Computed values

scalar-relativistic r2SCAN gives a single gas-phase pair of neutral La and Lu atoms (lowest electronic state found, positive when Lu carries the partial positive charge) a dipole moment at R = 0.9 Å of -5.92 D, a dipole moment at R = 1 Å of -4.76 D, a dipole moment at R = 1.1 Å of -3.49 D, a dipole moment at R = 1.2 Å of -0.98 D, a dipole moment at R = 1.3 Å of -1.50 D and a dipole moment at R = 1.4 Å of -1.38 D.

CCSD(T)//ωB97X-D3(BJ) gives the reaction SiF2(OH)(g) + e⁻ → SiF2⁻(g) + OH(g) (remark: not checked against measurements) a 0 K thermochemical threshold energy of 3.15 eV.

r2SCAN with HSE06 band edges gives Cu_Ga in GaN (gallium nitride) (each chemical potential set to the energy per atom of the pure element) (remark: not checked against measurements) a formation energy with the Fermi level at midgap of 4.17 eV and an energetically most favorable charge state, Fermi level halfway between VBM and CBM of -1 e.

optB88-vdW//rev-vdW-DF2 predicts that the formation of NH2NH* and HCl* from N2H4* and Cl* on the (001) facet of β-Mo2N terminated by both molybdenum and nitrogen (remark: the same calculation in rev-vdW-DF2 missed its lab check; a lower minimum lies just before the saddle; no saddle, and the path may rise further) has a barrier along the proposed path, relative to the separately adsorbed reactants of 1.50 eV.

rev-vdW-DF2 with spin-orbit coupling predicts that a bilayer of H-MoSTe (S-Mo-Te from the bottom) on MoSe2 in AbA BcB stacking (stacking order: bottom → top, anions: uppercase, in-plane lattices: strained to match) (remark: not checked against measurements) has a zone-center VBM energy with the top-side vacuum level set to zero of -3.905 eV, a projected weight of the highest-energy valence band state on layer 1 from the bottom of 52 %, a projected weight of the highest-energy valence band state on layer 2 from the bottom of 48 %, a CB edge position (0.56 of the way from the zone centre to K) vs. top vacuum level of -3.529 eV, a wavefunction weight on layer 1 from the bottom at the conduction band edge Ec of 4 % and a wavefunction weight on layer 2 from the bottom at the conduction band edge Ec of 96 %.

r2SCAN-D4/SMD//B3LYP-D4 gives the aqueous cleavage of the Si-O bond of Si(OH)3-OSi(OH)3 (a cluster model of SiO2) by HF with HCl (3 further explicit waters, etchant at 1 mol/L, its parts already together, an alternative to the lowest path found, associative path) (remark: this method missed its lab check) an activation free energy at 25 °C (largest rise from the reactants or any earlier minimum) of 50.3 kJ mol⁻¹.

harmonic transition-state theory on optB88-vdW//rev-vdW-DF2 gives the reaction Rh(hfac)* + H* → Rh* + Hhfac* on Rh(111) (Hhfac: hexafluoroacetylacetone (enol), hfac: hexafluoroacetylacetonate) (remark: the same calculation in rev-vdW-DF2 missed its lab check on barriers; the saddle is only one stage's, and another may be higher; DFT didn't follow the whole path) a log10(kf/s⁻¹) at 200 °C, per site at unit coverages of 3.1, a log10(kf/s⁻¹) at 300 °C, per site at unit coverages of 4.8, a log10(kf/s⁻¹) at 400 °C, per site at unit coverages of 5.9 and a log10 of the reverse rate coefficient in s⁻¹ per surface site at 300 °C, for unit coverages of the reacting species of 8.3.

r²SCAN predicts that a Ga atom (bonded to 5 O; 3.27 Å from the defect) at interstitial H (charge -1; as H on metal; nearest metals Zn at 1.7 Å, Zn at 1.7 Å, In at 2.6 Å, Ga at 3.3 Å and Zn at 3.3 Å) in a-InGaZnO4 (remark: such values missed their lab check; a learned potential made the glass; usually not the lowest form at this charge) has a NQCC C_Q for Ga-71 of 13.4 MHz and an electric field gradient asymmetry parameter of 0.42.

RPBE//rev-vdW-DF2 predicts that the reaction HCO* → CO* + H* on Al-terminated RuAl(100) (remark: not checked against measurements) has a reaction energy at infinite separation of the adsorbed species of 0.13 eV.

r2SCAN ΔSCF on HSE06 geometries gives a Si atom (bonded to 3 O at 1.55 to 1.56 Å; 5.0 Å from the defect's centre; 1.7 Å into the amorphous SiO2 from the interface) at an O vacancy with added H (charge +3; 1.2 Å into the amorphous InGaZnO4 from the interface) in a stack of bilayer of a-SiO2 on top of a-InGaZnO4 (remark: atoms' shifts narrowly missed their lab check; one small model of the interface; includes a wider rearrangement of the stack; atoms move off their sites; the passivant doesn't stay bonded at the defect; a final state kept from drawing electrons into an empty level; the frozen core made Si's shifts 12% too large in test molecules) a Si 2p core-electron binding energy shift (ΔCEBE), zeroed at the interior average of the amorphous SiO2 film without the defect of 1.61 eV.

harmonic transition-state theory on r2SCAN+rVV10//rev-vdW-DF2 gives the reaction Al(C2H5)3* → Al(C2H5)2* + C2H5* on Al/Ni-terminated NiAl(110) precovered with 4.3 CO per nm² (slab cell with a surface area of 0.94 nm²) (remark: the same calculation in rev-vdW-DF2 missed its lab check on clean surfaces' barriers; it may split as it lands; may be too fast, as any rise to the separated fragments isn't counted) a base-10 logarithm of the forward reaction rate constant in s⁻¹ at 200 °C of 12.1, a base-10 logarithm of the forward reaction rate constant in s⁻¹ at 300 °C of 12.3 and a base-10 logarithm of the forward reaction rate constant in s⁻¹ at 400 °C of 12.6.

rev-vdW-DF2 predicts that Si-terminated hexagonal MoSi2(10-11) with adsorbed MoI2 (remark: this method missed its lab check) has a reaction energy of formation from solid molybdenum, gaseous HI and gaseous H2 of -2.44 eV.

HSE predicts that Er_Zr in HfZrO4 (hafnium zirconium oxide) (P-1) (ordered compound, μi set to the pure elements) (remark: a hybrid suits this metal reservoir poorly; the guest's 4f shell is frozen; not checked against measurements) has a formation energy with the Fermi level at midgap of 1.00 eV, an energetically most favorable charge state, Fermi level halfway between VBM and CBM of -1 e, a formation energy (charge +1, Fermi level at VBM) of 1.99 eV and a formation energy (charge -1, Fermi level at VBM) of 3.73 eV.

r2SCAN+rVV10 on rescaled rev-vdW-DF2 geometries predicts that substitutional Cu at the Al site 2.2 Å below the Al/Ir-terminated IrAl(110) surface (remark: the same calculation in rev-vdW-DF2 missed its lab check on pure metals) has a substitution energy of Cu for Al relative to bulk Cu and bulk Al of 2.43 eV and an energy change on moving the impurity to this site from an equivalent site 4.4 Å below the surface of 0.26 eV.

PBEsol ΔSCF on r2SCAN+rVV10 geometries gives a Cl atom (bonded to Hf of the surface) of reacted Si(nPr)Cl3 (split into C3H7Cl2Si (on O) and Cl (on Hf)) on a-HfO2 (6.7 OH/nm²) (adsorbed at an areal density of 0.84/nm²) (remark: its lab check passed, but had no case like this; one small patch, and a learned potential made the glass; other products may be lower) an EB(Cl 2p3/2) (adsorbate-free surface E_vac = 0, calibrated to one experimental line) of 202.80 eV.

r2SCAN+rVV10 predicts that the band of the Hf-Cl stretch of Cl bonded to Hf (2 modes per cell) at the reacting site after the step HfCl4 → HfCl3* + Cl* on p(2×2) buckled-dimer reconstruction of clean Ge(100) (1.3 nm² per periodic cell) (remark: not checked against measurements; this method's intensities are noisy on Si and Ge, and weak ones by twofold or more; the product may have lower forms) has an IR intensity per cell with the field normal to the surface of 34 km/mol.

CCSD(T)//ωB97X-D3(BJ) predicts that the gas-phase dissociative ionization e⁻ + MoO(OH)2 → MoO(OH) + OH⁺ + 2 e⁻ (remark: not checked against measurements; some of this molecule's thresholds have a large triples correction; a ground state's spin is unsure) has a 0 K thermochemical threshold energy of 17.29 eV.

HSE06 on r2SCAN geometries gives the single Shockley stacking fault (3,1) on (0001) in SiC (P63mc) (4H polytype, Zhdanov numbers counted towards the Si face, under 2% tensile biaxial strain in the plane, repeated every 50 Å) (remark: not checked against measurements) a computed reference band gap, defect-free bulk of 3.056 eV.

r²SCAN gives the H_i–N_Te pair in ZnTe (zinc telluride) (charge 0, C3v symmetry, atom: the defect's N, with 1 H and 3 Zn as neighbours) a largest principal self-force constant with all other atoms frozen of 43.2 eV/Å², an on-site force constant along the intermediate principal axis (all other atoms fixed) of 13.3 eV/Å² and a minimum principal value of the onsite force-constant tensor Φii (all other atoms clamped) of 13.3 eV/Å².

B2GP-PLYP-D3(BJ)//ωB97X-D3(BJ) predicts that the reaction CF3CH2OH(g) + e⁻ → OCH2CF3⁺(g, rearranged) + H⁻(g) + e⁻ (parent molecule: 2,2,2-trifluoroethanol) (remark: not checked against measurements) has a 0 K thermochemical threshold energy of 11.73 eV.

r2SCAN with HSE06 band edges predicts that Mg_i in rutile SnO2 (P42/mnm) (at the chemical-potential limit giving the lowest formation energy, Δμ(Mg) = -3.18 eV (elemental reference)) (remark: a lower state may be missing; not checked against measurements) has a formation energy (charge +2, Fermi level at VBM) of -3.49 eV and a formation energy with the Fermi level at midgap of -0.64 eV.

a mean-field microkinetic model on rev-vdW-DF2 (worse than guessing on published processes) predicts that thermal ALD of RhAl on Al/Rh-terminated RhAl(110) from Rh(acac)(CO)2, then Al(C2H5)3 (doses: 10 Pa for 2 s then 100 Pa for 10 s, with 5 s purges, acac: acetylacetonate) (remark: this model missed its lab check; the model has no sink for the precursor's carbon, so any that stays limits growth; saturation is unsure, as dense layers rebuild the surface; no growth of RhAl, with solid Al2O3 favoured; that may be false, as this functional puts deposition too far uphill) has a net growth per cycle (GPC) of Al at 100 °C of 0.00 atoms/nm², a net growth per cycle (GPC) of Rh at 100 °C of 0.00 atoms/nm², a net growth per cycle (GPC) of Al at 300 °C of 0.00 atoms/nm² and a net growth per cycle (GPC) of Rh at 300 °C of 0.00 atoms/nm².

ωB97M-V//ωB97X-D3(BJ) gives the gas-phase dissociation benzotriazole⁺ → C6H4N3⁺ (SMILES c1ccc2c(c1)[N]N=N2) + H (remark: not checked against measurements; a ground state's spin is unsure) a dissociation energy (T = 0 K) of 4.77 eV.

rev-vdW-DF2 gives CH3C(C)CHCC(a) → CH3C(C)CHC(a) + C(a) on Ru(0001) precovered with 11.8 × 10¹⁴ O atoms/cm² (slab cell with a surface area of 1.02 nm²) (remark: this method missed its lab check on clean surfaces' barriers) an activation barrier relative to the adsorbed reactant of 1.81 eV, a reverse Ea relative to isolated adsorbed products of 1.10 eV and a change in apparent activation energy relative to the clean surface, both measured from the gas phase of 2.94 eV.

GGA-PBEsol gives wurtzite AlN with 33.3% Gd on the cation sublattice ((0001) film, -2% epitaxial strain, one Al32Gd16N48 SQS supercell, single-domain state) (remark: not checked against measurements) an elastic constant C11 of 237 GPa, an elastic constant C12 of 129 GPa, an elastic constant C13 of 124 GPa, an elastic constant C33 of 250 GPa and an elastic constant C44 of 50 GPa.

HSE predicts that V3B2 (P4/mbm) (r2SCAN structure) has an average Fermi velocity of 5.87 ×10⁵ m/s.

r2SCAN+rVV10 gives O-deficient, Ba-doped monoclinic ZrO2 (P21/c), 3.12% of cation sites holding Ba and 1.56% of O sites empty for charge neutrality (εxx = εyy = +2% referred to the polar phase's (111) plane, this phase's own lowest-energy orientation, one SQS realization, Zr31BaO63) a theoretical density of 6.019 g/cc and an effective polar phonon frequency ω_eff of 333 cm^-1.

harmonic transition-state theory on optB88-vdW//rev-vdW-DF2 predicts that the reaction Al(acac)Cl2* → AlCl2* + acac* on Al-terminated θ-CuAl2(001) (acac: acetylacetonate) (remark: the same calculation in rev-vdW-DF2 missed its lab check on barriers; an adsorbate has partly split; DFT didn't follow the whole path) has a base-10 logarithm of the forward reaction rate constant in s⁻¹ at 200 °C of 2.1, a base-10 logarithm of the forward reaction rate constant in s⁻¹ at 300 °C of 4.1 and a base-10 logarithm of the forward reaction rate constant in s⁻¹ at 400 °C of 5.5.

scalar-relativistic MP2 gives a single gas-phase pair of neutral Ne and W atoms (state: lowest found, energy reference: free atoms) (remark: not checked against measurements; lacks spin-orbit coupling, which matters here) an interaction energy at a separation of 1.4 Å of 13.74 eV, an interaction energy at a separation of 1.5 Å of 8.774 eV, an interaction energy at a separation of 1.6 Å of 5.708 eV, an interaction energy at a separation of 1.8 Å of 2.748 eV, an interaction energy at a separation of 2 Å of 1.651 eV and an interaction energy at a separation of 2.2 Å of 0.876 eV.

ωB97M-V//ωB97X-D3(BJ) gives the gas-phase dissociation NCl3⁻ (much stretched) → NCl2⁻ (as loosely held pieces) + Cl (remark: not checked against measurements) a dissociation energy (T = 0 K) of 1.72 eV.

r2SCAN + Boltzmann transport with a constant mean free path gives LuPd2Si (Pnma) (r2SCAN structure, axes c < b < a) (remark: this method missed its lab check; the bands' parts of the mean Hall coefficient nearly cancel, so unequal scattering could change even its sign; so anisotropic that a polycrystal's value can lie far from the mean) an ordinary Hall effect (OHE) coefficient in a weak a-axis magnetic field at 295 K (negative for electrons) of -3.48 ×10⁻¹⁰ m³/C, an ordinary RH (B ∥ b, B → 0, 295 K) of -3.69 ×10⁻¹⁰ m³/C, a low-field ordinary Hall coefficient RH at 295 K for B ∥ c of -6.70 ×10⁻¹⁰ m³/C and a 295 K ordinary Hall coeff. (low field, avg. over directions, − for electrons, + for holes) of -4.62 ×10⁻¹⁰ m³/C.

rev-vdW-DF2 predicts that MoOCl* dissociation to MoO* + Cl* at the (321) surface of molybdenum has a Mo-Cl bond length in the transition state (breaking bond) of 2.94 Å, an imaginary frequency of the transition state (magnitude, rigid slab) of 98 cm^-1, a Q_ads^TS (Bader, net) of -1.31 e and a ZPVE correction to the forward barrier height of -0.01 eV.